| compound | system | theory | remark | result |
|---|---|---|---|---|
| C2H6/Ru(10-15) | - | rev-vdW-DF2 | this method missed its lab check | adsorption energy ΔE_ads (exothermic negative) -0.48 eV; reaction energy of formation from gaseous CH4 and gaseous H2 0.24 eV |
| a-In–Ga–Zn–O with cation ratio In:Ga:Zn = 1:3:2 | O atom (bonded to 2 In and 2 Zn at 1.91 to 2.18 Å), defect-free, quenched sample 4 | r2SCAN with semicore states | such values missed their lab check; a learned potential made the glass | C_Q(¹⁷O) 3.47 MHz |
| amorphous GaZnO_x (Ga/Zn = 1/1) | Zn atom (bonded to 4 O; 3.60 Å from the defect) at an O vacancy holding one H (charge -1; as H on metal; the missing O was bonded to 2 Ga and 2 Zn; nearest metals Ga at 1.5 Å, Ga at 1.6 Å, Zn at 1.9 Å, Zn at 2.4 Å and Zn at 2.9 Å) | LAK on r2SCAN geometries | such values missed their lab check; a learned potential made the glass; metals trap two of the electrons, and in HSE06 such forms are almost never as stable as charge +1 | C_Q(⁶⁷Zn) -16.3 MHz |
| amorphous InGaZnO4 (a-InGaZnO4) | Zn atom (bonded to 5 O; 3.82 Å from the defect) at an O vacancy holding one H (charge +1; as H on metal; the missing O was bonded to 3 In and 1 Ga; nearest metals In at 1.9 Å, In at 2.1 Å, Ga at 2.4 Å, In at 2.4 Å and Ga at 3.3 Å) | r2SCAN | such values missed their lab check; a learned potential made the glass; includes a lasting rearrangement of the glass | C_Q(⁶⁷Zn) -13.3 MHz; ηQ 0.70 |
| gas-phase dissociative electron attachment e⁻ + AlCl2(NEt2) → AlCl(NEt2) + Cl⁻ | - | ωB97M-V//ωB97X-D3(BJ) | not checked against measurements | thermochemical threshold Eth(0 K) 1.62 eV |
| Ir_2 on graphene | unreacted with the surface | r2SCAN+rVV10 | this method missed its lab check | energy of the heaped or upright form less the flat-lying form -0.37 eV |
| wz-Al0.83Sc0.17N with a cation-site Ga concentration of 16.7% | stress-free, one quasi-random Al32Sc8Ga8N48 cell | r2SCAN | - | open-circuit longitudinal sound velocity along the c axis 9.29 km s⁻¹ |
| exchange reaction SnCl2(g) + AlH3(g) → SnHCl(g) + AlH2Cl(g) | - | ωB97X-D3(BJ) | - | distance between the newly bonded Sn and H atoms in the first product 1.77 Å; first-product Mayer bond order for the newly created Sn–H bond 0.96; q_Hirshfeld(Sn) in product 1 0.39 e; length of the new aluminum–chlorine bond in the second reaction product 2.10 Å; Mayer bond index for the Al-Cl bond formed in the second product 1.18; Al Hirshfeld charge (product 2) 0.52 e |